First-principles data

With r2SCAN+rVV10, we obtain for Y₄TeS₂ (space group R3̄m, no. 166) a bulk modulus of 74 GPa.

With r2SCAN, we obtain for Sr11Ge4N6 (space group P4/nbm) a bulk modulus of 47 GPa.

Calculations on alpha-SnF₂ with r2SCAN yield a bulk modulus of 18 GPa. When SnF2 (C2/c) is measured, the bulk modulus is 17.19 GPa (monoclinic, single crystal, 293 K, adiabatic, Hill average of single-crystal constants, ultrasonic pulse).

Calculations on Hf₃Mn₂Pd (space group P4/mmm, no. 123) with r2SCAN yield a bulk modulus of 171 GPa.